Simulation summary

* AlEt3 adsorbed on Ge(100)-(2×1), with one OH and one H on each dimer, and every OH on the same side of the row, associative (non-dissociative) adsorption at 0.78 nm⁻²: rev-vdW-DF2//r²SCAN+rVV10 (remark: not checked against measurements; counts from the monomer, though the vapour can be largely dimers; at best metastable, as a reacted form is lower in r2SCAN+rVV10) E_slab+ads − E_slab − E_ads,free -1.48 eV
* CH3CH(CH3)OH(ads) on CH2CHCHCH2-precovered Ru(0001) with a CH2CHCHCH2 areal density of 2.0 × 10^14 cm⁻², lateral cell area: 1.02 nm²: r²SCAN+rVV10//rev-vdW-DF2 (remark: the same calculation in rev-vdW-DF2 missed its lab check on clean surfaces) chemisorption or physisorption energy (negative if bound) -0.83 eV, change in adsorption energy relative to the clean surface (positive = weaker binding) 0.27 eV
* CH3CH(CH3)NCHCH3 adsorbed on Al-terminated Ni2Al3(10-11): RPBE//rev-vdW-DF2 (remark: the same calculation in rev-vdW-DF2 missed its lab check) chemisorption or physisorption energy (negative if bound) -1.06 eV, ΔEf (vs. CH4(g), NH3(g), H2(g)) 4.18 eV
* MoOF4* on Si-precovered Mo(110), 10.7 Si nm⁻², lateral cell area: 1.12 nm²: optB88-vdW//rev-vdW-DF2 (remark: the same calculation in rev-vdW-DF2 missed its lab check on clean surfaces) chemisorption or physisorption energy (negative if bound) -0.96 eV
* SiHMe3 adsorbed on fluorinated wurtzite ZnO(10-10), with 11.9 F per nm², coverage 0.75 per nm², intact: ωB97M-V//r²SCAN+rVV10 (remark: not checked against measurements; the surface is metastable, as it has a lower form) E_slab+ads − E_slab − E_ads,free -0.64 eV
* HfCp(NMe2)3 adsorbed on bare InP(110), associative (non-dissociative) adsorption at 0.68 nm⁻²: RPBE-D3//r²SCAN+rVV10 (remark: the same calculation in r2SCAN+rVV10 missed its lab check) E_slab+ads − E_slab − E_ads,free -1.08 eV
* adsorbed Si2Cl6 on the Si-terminated CoSi2(111) slab with a preadsorbed acac coverage of 3.4 nm⁻², 1.49 nm² cell, acac: acetylacetonate: r²SCAN+rVV10//rev-vdW-DF2 (remark: the same calculation in rev-vdW-DF2 missed its lab check on clean surfaces; the surface itself rearranges; the layer rearranges into a lower form than its reference; the layer has a lower arrangement that the search missed) chemisorption or physisorption energy (negative if bound) -0.48 eV
* N2O adsorbed on an α-cristobalite SiO2(101) slab carrying 4.9 F per nm², associative (non-dissociative) adsorption at 0.61 nm⁻²: rev-vdW-DF2//r²SCAN+rVV10 (remark: not checked against measurements) E_slab+ads − E_slab − E_ads,free -0.17 eV
* H2Se adsorbate on a bare m-HfO2(-111) slab, associative (non-dissociative) adsorption at 0.76 nm⁻²: ωB97M-V//r²SCAN+rVV10 (remark: not checked against measurements; at best metastable, as a reacted form is lower in r2SCAN+rVV10) E_slab+ads − E_slab − E_ads,free -0.67 eV
* Co(CO)3(NO) adsorbate on the CoAl(110) slab with mixed Al–Co termination and a pre-existing adlayer of 3.3 C2H5 units per nm², lateral cell area: 0.91 nm²: optB88-vdW//rev-vdW-DF2 (remark: the same calculation in rev-vdW-DF2 missed its lab check on clean surfaces) chemisorption or physisorption energy (negative if bound) -3.28 eV
* SiHCl3 adsorbed on chlorinated rutile TiO2(110) with 2.6 terminal and 2.6 bridging Cl per nm², associative (non-dissociative) adsorption at 0.87 nm⁻²: RPBE-D3//r²SCAN+rVV10 (remark: not checked against measurements; depends on the slab's thickness) E_slab+ads − E_slab − E_ads,free -0.53 eV
* Al(CH2CHCH2)(C2H5)2 adsorbed on the Al-terminated NiAl(100) surface: rev-vdW-DF2 (remark: this method missed its lab check; some starts fell apart, so it may be short-lived) chemisorption or physisorption energy (negative if bound) -2.78 eV, formation energy E_f with respect to solid aluminum and gaseous CH4 and H2 3.38 eV
* NO* on O-precovered Rh(111), 9.9 O nm⁻², lateral cell area: 1.01 nm²: r²SCAN+rVV10//rev-vdW-DF2 (remark: the same calculation in rev-vdW-DF2 missed its lab check on clean surfaces; the layer rearranges into a higher form than its reference, and a lower one may exist; the search may have missed a lower arrangement of the layer; the slab's lower magnetic state isn't used) chemisorption or physisorption energy (negative if bound) -1.84 eV, change in adsorption energy relative to the clean surface (positive = weaker binding) 0.92 eV
* H2O2/Si(111):Cl, with each top-layer Si bonded to a single Cl, associative (non-dissociative) adsorption at 0.87 nm⁻²: ωB97M-V//r²SCAN+rVV10 (remark: not checked against measurements; at best metastable, as a reacted form is lower in r2SCAN+rVV10) E_slab+ads − E_slab − E_ads,free -0.19 eV
* CH3 adsorbed on Si-terminated IrSi(011) (axes b < a < c) precovered with 19.1 Ir per nm², 1.57 nm² cell: RPBE//rev-vdW-DF2 (remark: the same calculation in rev-vdW-DF2 missed its lab check on clean surfaces; an adsorbed state may be short-lived) chemisorption or physisorption energy (negative if bound) -2.23 eV, change in adsorption energy relative to the clean surface (positive = weaker binding) 0.07 eV
* WF6 adsorbate on bixbyite Y2O3(111) bearing 9.3 F per nm² from fluorination, associative (non-dissociative) adsorption at 0.52 nm⁻²: rev-vdW-DF2//r²SCAN+rVV10 (remark: not checked against measurements; one of several forms of this termination) E_slab+ads − E_slab − E_ads,free -1.83 eV